First-principles data

Task: estimate the HSE06 result for the (11-20) surface of Y4N3 in R-3m (3.5 Å film).
Answer: N(E) within ~0.2 eV of E_F 0.478 states/eV per atom